Compound & Symmetry & System & Method & Remark & Result \\
\hline
HRhS$_2$ & No. 31 & +2% biaxial strain in the (010) plane & PET-OMAD-S+D3(BJ) (machine-learned potential) & doubtful: it relaxed to a cell whose proportions differ from the given one's by over 8%; without LO-TO splitting & highest optical phonon frequency at Γ 2468 cm^-1 \\
ordered W$_{0.75}$Mo$_{0.25}$STe & No. 156 & -2% biaxial strain in the (0001) plane & r2SCAN+D3(BJ) & without LO-TO splitting & highest optical phonon frequency at Γ 430 cm^-1 \\
ordered Sc$_{0.25}$In$_{0.25}$Al$_{0.25}$Ga$_{0.25}$N & No. 8 & - & DFT (r2SCAN) & - & E$_f$ -0.82 eV atom⁻¹ \\
CdK$_2$GeS$_4$ & No. 82 & - & SevenNet-0+D3(BJ) (machine-learned potential) & without LO-TO splitting & highest optical phonon frequency at Γ 365 cm^-1 \\
ordered Mg$_{0.2}$Cd$_{0.8}$S$_{0.4}$Se$_{0.6}$ & No. 160 & -1.5% uniaxial strain along [0001] & DFT (LDA) & - & calculated bandgap energy 0.68 eV \\
In4PSb3 & R3m & - & hybrid DFT (HSE06) & - & volume per atom 32.6 Å3/atom \\
MoZr$_3$ & No. 71 & - & hybrid DFT (HSE06) & - & frequency of the lowest Γ-point optical mode (negative values denote imaginary frequencies) -30.64 cm^-1 \\
Au$_2$CaF$_8$ & No. 12 & - & BEEF-vdW & doubtful & electron effective mass 2.01 m_0 \\
Al$_2$InNP$_2$ & No. 119 & - & PBEsol on HSE06 bands + spin-orbit coupling & - & directionally averaged electron mobility at 300 K 1685 cm2/V·s; μ$_e$ in the basal plane at 300 K 1403 cm2/V·s; electron mobility μ$_e$ in the c direction at 300 K 2249 cm2/V·s; electron mobility μ$_e$ in the loading direction at T = 300 K 2249 cm2/V·s; average μ$_e$ perpendicular to the stress direction at T = 300 K 1403 cm2/V·s; μ$_h$ (300 K, directional average) 116.4 cm2/V·s \\
HfSeH$_2$ & No. 160 & - & DFT (PBEsol) & without LO-TO splitting & highest optical phonon frequency at Γ 1413 cm^-1 \\
MgThN2 & Pmmn & - & rVV10+SOC & - & electron effective mass 0.30 m_0 \\
Ca$_2$PI & No. 160 & - & DFT (r2SCAN) & - & calculated bandgap energy 2.06 eV \\
Al$_2$Fe$_3$Ge & No. 164 & on the lattice of Fe3Al2Si & DFT (PBEsol) & without LO-TO splitting & highest optical phonon frequency at Γ 407 cm^-1 \\
PtSn$_2$S$_4$Se$_2$ & No. 12 & +1% biaxial strain in the (100) plane & DFT (r2SCAN) & - & calculated bandgap energy 0.69 eV \\
PdIrTa$_6$ & No. 139 & - & PET-OMat-S (machine-learned potential) & - & elastic stiffness coefficient c$_{44}$ 72.70 GPa; isotropic Poisson ratio (VRH) 0.374; longitudinal acoustic velocity (polycrystalline average) 4.124 km/s; transverse elastic wave velocity in the polycrystal 1.851 km/s; Debye characteristic temperature from elastic data 240.0 K \\
ordered In$_{0.2}$Al$_{0.8}$P & No. 160 & - & DFT (LDA) & - & E$_f$ -0.51 eV atom⁻¹ \\